tetragonal Ni9PdAl2 (P4/mmm, tetragonal) by r²SCAN → ε1 at 633 nm -11, optical dielectric constant (imaginary part, 633 nm) 22